When a bilayer of α-In2Se3-type In2S3 (fourfold side up) on α-In2Se3-type In2S3 (fourfold side down) midway between AbBcA BaCcB and AbBcA CbAaC stacking (planes listed from the bottom, A/B/C for anions, doped via symmetric top and back gates, Fermi-Dirac smearing of 300 K, atomic coordinates frozen) is calculated with DFT-LDA (remark: not checked against measurements), the electronic free energy relative to AbBcA BaCcB stacking with 3×10¹³ holes per cm² is 23.34 meV per unit cell, the electronic free energy relative to AbBcA BaCcB stacking with 1×10¹³ holes per cm² is 23.00 meV per unit cell, the electronic free energy relative to AbBcA BaCcB stacking with 0.3×10¹³ holes per cm² is 22.79 meV per unit cell, the electronic free energy relative to AbBcA BaCcB stacking with no carriers is 22.69 meV per unit cell, the electronic free energy relative to AbBcA BaCcB stacking with 0.3×10¹³ electrons per cm² is 22.70 meV per unit cell and the electronic free energy relative to AbBcA BaCcB stacking with 1×10¹³ electrons per cm² is 22.69 meV per unit cell.
When a substitutional Mg impurity at the Si site (Mg_Si) in 4H-silicon carbide (4H polytype, charge -2, C3v symmetry, local vibrational mode: the 4th highest of 4, mostly of atoms other than the defect's Mg, in a phonon gap) is calculated with r2SCAN meta-GGA (remark: its lab check passed, but had no case like this), the harmonic wavenumber is 697 cm-1, the harmonic wavenumber (²⁶Mg in place of ²⁴Mg at the defect's Mg) is 695 cm-1 and the harmonic wavenumber (¹³C in place of ¹²C at a C 2.09 Å from the defect's Mg) is 685 cm-1.
When an As interstitial defect (As_i) in corundum-type gallium oxide is calculated with DD-RSH-CAM (remark: a lower state may be missing; the guest may have taken a host atom's site; an unsure finite-size correction; the host's gap may be too wide; this method missed its lab check), the transition level above valence band (+5/+3) is 3.09 eV and the transition level below conduction band (+5/+3) is 2.81 eV.
We ran detailed balance with unit sticking on optB88-vdW//rev-vdW-DF2 on AlI3 adsorbed on Al-terminated theta-CuAl2(001) (remark: the same calculation in rev-vdW-DF2 missed its lab check on binding energies; some starts fell apart, so it may be short-lived) and found that its log10 of the desorption rate constant in s⁻¹ (200 °C) is -6.4, its log10 of the desorption rate constant in s⁻¹ (300 °C) is -2.4 and its log10 of the desorption rate constant in s⁻¹ (400 °C) is 0.4.
When the H-Ti pair (H_i–Ti_Al) in aluminum nitride (charge 0, Cs symmetry, local vibrational mode: the 3rd highest of 3) is calculated with HSE06 at r2SCAN's lattice, the harmonic wavenumber is 1251 cm-1.
We ran rev-vdW-DF2//r2SCAN+rVV10 on the reaction SiMe3(NMe2) → C5H14NSi* + H* (by C-H scission; SiMe3(NMe2) = (dimethylamino)trimethylsilane) on bare Ir(111) slab (1.02 nm² of surface per supercell) (remark: not checked against measurements) and found that its reaction energy (from the separated reactants to the adsorbed products, with the surface annealed) is -1.47 eV.
When a Cl atom (in Cl3Zr; bonded to Zr; accepting an H bond from O; Cl-Zr 2.46 Å) of the adsorbed product of the step O-H* + ZrCl4 → O-ZrCl3* + HCl on hydroxylated α-Al2O3(0001) surface with 15.3 bridging OH groups per nm² (θ = 0.73 nm⁻²) is calculated with PBEsol ΔSCF on r2SCAN+rVV10 geometries (remark: not checked against measurements; the product may have lower forms), the core-level Cl 2p3/2 binding-energy shift (relative to Cl bonded to Zr in gaseous ZrCl4) is -3.57 eV.
When the Σ79 (10 7 3)[-111] symmetric tilt grain boundary in bcc W is calculated with r2SCAN + Landauer transport (remark: this method missed its lab check; may not be converged), the specific resistance is 1.31 fΩ m², the mean electron reflection probability is 52.0 % and the Landauer conductance per area is 0.3969 ×10¹⁵ S/m².
When the reaction O-H* + Hf(MeCp)2Me(OMe) → O-Hf(MeCp)2(OMe)* + CH4 (Hf(MeCp)2Me(OMe) = methoxo(methyl)bis(methylcyclopentadienyl)hafnium) at a full inhibitor layer of acetylacetone (enol) (bound by Hacac + OH* → C5H7O2* + H2O; 3.3 per nm²), less one molecule per cell, on a-HfO2 (6.7 OH/nm²) (1.19 nm² of surface per supercell) is calculated with rev-vdW-DF2//r2SCAN+rVV10 (remark: not checked against measurements; one patch of a glass that a learned potential made; the separated products may be too high), the reaction energy (from the separated reactants to the separated products) is -0.97 eV.
We ran r2SCAN+rVV10 on r2SCAN geometries on the recoil ejection of H from the surface of a-SiO2 with 1.4 free OH/nm² (outward normal impulse on an outermost hydrogen atom bound to 1 surface oxygen atom, 1.45 nm² simulation cell at 0 K) (remark: not checked against measurements; a learned potential made the glass) and found that its frozen-atom removal energy (to take neutral H far away with every atom frozen) is 5.37 eV.
We ran HSE06+rVV10 on r2SCAN+rVV10 geometries on one Cr atom on a free-standing trigonal-prismatic (1H) WS2 monolayer missing two adjacent S atoms from its upper face (remark: the same calculation in r2SCAN+rVV10 missed its lab check) and found that its binding energy (at its deepest site, against the free atom, positive if bound) is 2.71 eV, its energy relative to the free atom (at the transition state for passing through) is 1.80 eV, its energy relative to an adatom on the pristine sheet (at its deepest site) is -1.88 eV and its energy relative to an adatom on the pristine sheet (at the transition state for passing through) is 2.63 eV.
We ran RPBE//rev-vdW-DF2 on CH3N adsorbed on the Hf/N termination of HfN(100) (remark: the same calculation in rev-vdW-DF2 missed its lab check; the program warned about an electronic state) and found that its formation energy (against CH4(g), NH3(g) and H2(g)) is 0.99 eV.